DFT results

- Li2InI3 [Cmcm]: vdW-DF3-opt2 V/N 31.0 Å³/atom